DFT results

When TiRh4Zn2Al(001) surface [P4/mmm] (ZnAl-terminated, with 2 Rh beneath) is calculated with r2SCAN, the work function is 3.08 eV.
When Ca4Ir(110) surface [I41/amd] (terminated by 2 Ca, with Ir beneath) is calculated with r2SCAN, the work function is 2.73 eV.
When the (01-12) surface of Gd5Fe2B6 [R-3m] (ending in Fe over 2 B) is calculated with r2SCAN, the work function is 3.59 eV.
We ran r2SCAN on Ga3Al(010) surface [Cmmm] (GaAl-terminated, with 2 Ga beneath) and found that its work function is 4.32 eV.
We ran r2SCAN on Fe2Co13(120) surface [P-1] (Fe2Co13-terminated, with Fe2Co13 beneath) and found that its work function is 5.08 eV.
We ran r2SCAN on Gd2V2O7(331) surface [Fd-3m] (O-terminated, with O, 2 Gd (out of Gd3VO4) and O beneath) and found that its work function is 4.24 eV.
We ran r2SCAN on YNi2B2(101) surface [C2/c] (NiB-terminated, with Y beneath) and found that its work function is 3.84 eV.
When the (113) surface of Ti13S24 [P-1] (ending in TiS2 (out of Ti7S12) over Ti3S7 (out of Ti6S12), Ti6S10 (out of Ti7S12) and Ti6S12) is calculated with r2SCAN, the work function is 5.42 eV.
When CsNi2F6(100) surface [Fd-3m] (F-terminated, with 2 Ni beneath) is calculated with r2SCAN, the work function is 5.17 eV.
When PaC2(001) surface [I4/mmm] (C-terminated, with Pa beneath) is calculated with r2SCAN, the work function is 4.38 eV.
We ran r2SCAN on WRu3(100) surface [Pm-3m] (terminated by 2 Ru, with WRu beneath) and found that its work function is 4.47 eV.
We ran r2SCAN on YMn4Al8(110) surface [I4/mmm] (terminated by 2 Mn, with 2 Al beneath) and found that its work function is 4.30 eV.
When MgCu2-type GdAl2(100) surface (terminated by a half-occupied layer of Gd, with 2 Al beneath) is calculated with r2SCAN, the work function is 3.24 eV.
When SrZnSi(10-11) surface [P63/mmc] (terminated by a half-occupied layer of Sr, with Zn beneath) is calculated with r2SCAN, the work function is 2.96 eV.
When the (100) surface of ScNi2 [Fd-3m] (ending in half a plane of Sc over 2 Ni) is calculated with r2SCAN, the work function is 3.68 eV.
We ran r2SCAN on the (211) surface of Ca3Ni4Si4 [I-43m] (ending in CaNiSi over 2 Ni) and found that its work function is 3.01 eV.
We ran r2SCAN on Sc2FeRh5B2(210) surface [P4/mbm] (Rh2B2-terminated, with Rh beneath) and found that its work function is 4.78 eV.
We ran r2SCAN on TaAgAu(101) surface [P4/nmm] (terminated by a half-occupied layer of Au, with TaAg beneath) and found that its work function is 4.30 eV.
We ran r2SCAN on Sc4Mg3Ga(100) surface [P4/mmm] (Mg3Ga-terminated, with 4 Sc beneath) and found that its work function is 3.57 eV.
When Ba2Pd5In4(111) surface [Fmmm] (Ba-terminated, with In beneath) is calculated with r2SCAN, the work function is 2.52 eV.
We ran r2SCAN on MoCr2MnAl2(001) surface [P4mm] (Cr-terminated, with Cr and Al beneath) and found that its work function is 3.69 eV.
We ran r2SCAN on Ca3AuN(110) surface [Pm-3m] (terminated by a half-occupied layer of Ca, with CaAuN beneath) and found that its work function is 2.68 eV.
We ran r2SCAN on Ni7Pt(110) surface [Fm-3m] (terminated by a half-occupied layer of Ni, with Ni3Pt beneath) and found that its work function is 4.58 eV.
We ran r2SCAN on the (100) surface of HfIr3 [Pm-3m] (ending in half a plane of Ir over HfIr) and found that its work function is 4.55 eV.
We ran r2SCAN+rVV10 on the (100) surface of Ba2PdP3 [P21/c] (ending in Ba over 2 P) and found that its work function is 2.56 eV.
When the (010) surface of CaPdIn4 [Cmcm] (ending in 2 In over In) is calculated with r2SCAN, the work function is 4.12 eV.
When LaMgPd(11-20) surface [P-62m] (terminated by a half-occupied layer of Mg, with 2 Mg beneath) is calculated with r2SCAN, the work function is 3.28 eV.
We ran r2SCAN on TaV2O6(100) surface [P42/mnm] (terminated by 3 O, with TaV2 beneath) and found that its work function is 5.90 eV.
When the (101) surface of CuAuSn [I4/mmm] (ending in Cu over Sn) is calculated with r2SCAN, the work function is 4.38 eV.
When Ti3WB4(100) surface [Pm] (B-terminated, with Ti and W beneath) is calculated with r2SCAN, the work function is 3.45 eV.
When HfZrZn6(0001) surface [P-6m2] (HfZn3-terminated, with ZrZn3 beneath) is calculated with r2SCAN, the work function is 3.95 eV.
When the (112) surface of Sr5Ge3 [I4/mcm] (ending in 2 Sr over Sr) is calculated with r2SCAN, the work function is 2.33 eV.